Simulation summary

[ωB97M-V//r²SCAN+rVV10] hydroxylated monoclinic HfO2(-111) with 2.3×10¹⁴ cm⁻² terminal and 2.3×10¹⁴ cm⁻² bridging OH groups, reaction O-H* + SiMe3Cl → O-SiMe3* + HCl (first ligand exchange), slab model with a 1.31 nm² lateral cell (remark: r2SCAN+rVV10 missed its lab check on barriers; a lower path may exist; the saddle may be that of another motion): ΔE‡ (from an intermediate) = 1.19 eV, energy of the transition state above the separated reactants = -0.01 eV, ΔE‡_rev (referenced to an intermediate) = 1.70 eV, overall kinetic barrier for reaction and desorption (largest cumulative climb between any state and a later one) = 1.26 eV
[r²SCAN on r²SCAN+rVV10 geometries] clean Ir(111), O atom (bonded to Mo, and to Ir of the surface) of intact adsorbed MoOCl4, surface concentration Γ = 0.98 nm⁻² (remark: partly dissociated, with a bond stretched by over 18%; at best metastable, as a reacted form is lower): Bader charge on O in the ground state = -0.79 e, Q_Bader of O (final state, incl. core-hole charge) = -0.61 e, increase in the adsorbate's Bader electron population with the core hole (an overestimate of the charge transfer) = 0.90
[HSE06 hybrid DFT] wurtzite AlN (P63mc), As on N's site, charge +1, spin 1/2, about C3v symmetry, nucleus: N with 4 Al at 1.85 to 1.90 Å, 3.1 Å from the atom with the most spin, mean of 3 alike: smallest-magnitude principal value of the ¹⁴N hyperfine tensor = 4.74 MHz, ¹⁴N principal hyperfine coupling constant (middle by magnitude) = 4.79 MHz, largest-magnitude principal component of the nitrogen-14 hyperfine interaction = 15.6 MHz, core contribution to A_iso(¹⁴N) = -3.46 MHz
[r2SCAN meta-GGA] Ru (P63/mmc), uniaxial tension along [0001] superimposed on a constant hydrostatic pressure of 4 GPa, other stress components relaxed, stress and strain relative to the hydrostatic state (remark: past the first instability in r2SCAN): length of the most stretched Ru–Ru bond at 10% tensile strain = 2.791 Å, length of the most stretched Ru–Ru bond at 12.5% tensile strain = 2.833 Å, length of the most stretched Ru–Ru bond at 15% tensile strain = 2.874 Å, length of the most stretched Ru–Ru bond at 17.5% tensile strain = 2.916 Å, length of the most stretched Ru–Ru bond at 20% tensile strain = 2.958 Å, length of the most stretched Ru–Ru bond at 22.5% tensile strain = 3.001 Å
[PBE0-D3(BJ)//ωB97X-D3(BJ)] ionizing collision of an electron with a free ClNO molecule producing NCl + O⁺ + 2e (remark: not checked against measurements): thermodynamic threshold energy at 0 K = 19.01 eV
[rev-vdW-DF2//r²SCAN+rVV10] bare (-111) surface of monoclinic ZrO2, reaction Zr* + 4 Hhfac(g) → Zr vacancy holding 4 H + Zr(hfac)4(g) at a top Zr atom (originally bonded to 6 O), periodic surface cell, 1.33 nm² in area (remark: r2SCAN+rVV10 missed its lab check on which materials etch): overall energy of reaction per atom etched = -2.63 eV
[ωB97M-V//ωB97X-D3(BJ)] the gas-phase silylation HfCl4 + SiHCl3 → Hf(SiCl3)Cl3 + HCl (remark: not checked against measurements): activation enthalpy ΔH‡ at 298 K for the singlet pathway from isolated reactants = 198.5 kJ mol⁻¹
[transition-state theory on HSE06-D3(BJ)//r²SCAN+rVV10] amorphous TiO2 with 4.1 OH per nm², reaction [C2H3O2]* + HfCl4 → Cl* + [C2H3O2]HfCl3* at a full inhibitor layer of acetic acid (bound by AcOH + OH* → C2H3O2* + H2O; 4.1 per nm²), less one molecule per cell,, 1.46 nm² cell, gas at 10 Pa (remark: not checked against measurements; one patch of a glass that a learned potential made; with estimated vibrations): log10 of the first-order rate constant for reaction of the adsorbed species, in s⁻¹, at 250 °C = 3.8